PBEsol predicts that YTh3N4 (space group Pm-3m) has a ΔH_f of -1.7 eV atom⁻¹. vdW-DF-cx gives HfO4V (space group P21) (remark: doubtful: it includes the strain energy of another functional's geometry) a ΔH_f of -3.1 eV atom⁻¹.